Computed values

Formula; System; Method; Remark; Result
ruthenium volume diffusion in crystalline fcc iridium; -; r2SCAN; "this method missed its lab check; not relaxed in its magnetic state"; activation energy for diffusion (including any defect formation energy) 4.42 eV
Zr diffusion along the Σ5 (310)[001] symmetric tilt grain boundary in fcc Cu; -; r2SCAN; "this method missed its lab check; may depend on the cell's width"; "activation energy for diffusion along [001] (including any defect formation energy) 2.22 eV; change in diffusion activation energy from bulk to boundary (direction of lowest activation energy) 0.67 eV; segregation-corrected activation energy difference, Qgb + E_seg − Q_bulk (easiest direction) -1.04 eV"
O diffusion along the Σ11 (113)[1-10] symmetric tilt grain boundary in bcc Mo; -; RPBE; the same calculation in r2SCAN missed its lab check; "activation energy for diffusion along [1-10] (including any defect formation energy) 0.57 eV; activation energy for diffusion along [33-2] (including any defect formation energy) 2.57 eV"
C diffusion along the coincidence interface of Rh(111) with TiN(001); 16:11 surface unit cells, twist angle 4.3°, in-plane strain in TiN of 2.4% and -0.8%; r2SCAN; "this method missed its lab check; an idealized interface"; "activation energy for diffusion along [-101] (including any defect formation energy) 1.31 eV; activation energy for diffusion along [1-21] (including any defect formation energy) 1.31 eV; change in diffusion activation energy from bulk to boundary (direction of lowest activation energy) -0.30 eV; segregation-corrected activation energy difference, Qgb + E_seg − Q_bulk (easiest direction) -0.97 eV"